First-principles data

rhombohedral Y₅Hf₂C₂N₅ (space group R3̄m), NSP calculation by r2SCAN meta-GGA -> calculated energy gap 0.0 eV